DFT (PBEsol) run on monoclinic LuScSi2O7 [C2, No. 5] finished: bulk modulus = 158 GPa
DFT (PBEsol) run on orthorhombic Nb7Cr [Cmmm, No. 65] finished: bulk modulus = 188 GPa
HSE06 hybrid DFT run on MgZrNi4 [F-43m] finished: bulk modulus = 162 GPa
PET-OMAD-S (machine-learned potential) run on triclinic OsSi4Sb4 [P1, No. 1] finished: bulk modulus = 85 GPa
HISS run on VRu3 [Pm-3m] finished: bulk modulus = 341 GPa
DFT (PBEsol) run on tetragonal Sc2RhPd [P4/mmm, No. 123] finished: bulk modulus = 137 GPa
DFT-LDA run on WMo3S8 [P-6m2] finished: bulk modulus = 67 GPa
SevenNet-l3i5 (machine-learned potential) run on tetragonal MgZnGeSiP4 [I-4, No. 82] finished: bulk modulus = 70 GPa
PET-OMat-S (machine-learned potential) run on tetragonal LaY5Al4 [P4/mmm, No. 123] finished: bulk modulus = 49 GPa
DFT-LDA run on trigonal KIrS2 [P-3m1, No. 164] finished: bulk modulus = 89 GPa
DFT (PBEsol) run on tetragonal Ca4ScGa5O13 [I-4, No. 82] (remark: doubtful: the cells may differ in a second way, such as a distortion that only some of them made, so their differences needn't come from the stated change) finished: bulk modulus = 31 GPa
HSE06 hybrid DFT run on orthorhombic Sc2AgGa3 [Pmm2, No. 25] finished: bulk modulus = 89 GPa
DFT-LDA run on Sn4Se7S [R3m] finished: bulk modulus = 31 GPa
DFT (PBEsol) run on orthorhombic RhCu3 [Pmm2, No. 25] finished: bulk modulus = 194 GPa
DFT (PBEsol) run on orthorhombic TaNbSi [Fmmm, No. 69] finished: bulk modulus = 215 GPa
DFT (PBEsol) run on trigonal AuAgF6 [P312, No. 149] finished: bulk modulus = 40 GPa
DFT (PBEsol) run on tetragonal CuAl2Se4 [I-42m, No. 121] finished: bulk modulus = 42 GPa
PET-OMAD-S (machine-learned potential) run on trigonal In2AlP2As [P-3m1, No. 164] finished: bulk modulus = 80 GPa
PET-OMat-S (machine-learned potential) run on orthorhombic Sr2Cu2In [Immm, No. 71] finished: bulk modulus = 35 GPa
PET-MAD-S 1.6 (machine-learned potential) run on monoclinic Tl2In3Cl2Br3 [Cm, No. 8] finished: bulk modulus = 20 GPa
DFT (PBEsol) run on hexagonal Ni4GaAs3 [P-6m2, No. 187] finished: bulk modulus = 154 GPa
DFT (PBEsol) run on orthorhombic InZrF5 [Imm2, No. 44] finished: bulk modulus = 24 GPa
SG4 run on tetragonal LiSr2AuO4 [P4/mmm, No. 123] finished: bulk modulus = 95 GPa
DFT (PBEsol) run on Cs2ZnF4 [I4/mmm] finished: bulk modulus = 33 GPa
MACE-MPA-0 (machine-learned potential) run on Ni2PtCo [P4/mmm] finished: bulk modulus = 213 GPa
PET-OMAD-S (machine-learned potential) run on orthorhombic aluminium telluride [Imm2, No. 44] finished: bulk modulus = 26 GPa
PET-MAD-S 1.6 (machine-learned potential) run on monoclinic ordered K2Se0.5S2.5 [Cm, No. 8] finished: bulk modulus = 19 GPa
HSEsol run on monoclinic Li2CuVS3Se [Cm, No. 8] finished: bulk modulus = 18 GPa
rigid-ion Morse (force field) run on rhombohedral Mg3ZnTi2O8 [R-3m, No. 166] finished: bulk modulus = 161 GPa
PET-OMat-S (machine-learned potential) run on monoclinic TiNb5 [C2/m, No. 12] finished: bulk modulus = 155 GPa
HSE06 hybrid DFT run on tetragonal BaMgPt2In [I-4m2, No. 119] finished: bulk modulus = 75 GPa
SevenNet-0 (machine-learned potential) run on orthorhombic RhNiAg4 [Pmmm, No. 47] finished: bulk modulus = 112 GPa